{"formula": "tetragonal K₂BaSnTe₄", "sg": "I4̄2m, no. 121", "xc": "HSE", "calculated VBM–CBM gap [eV]": 1.56}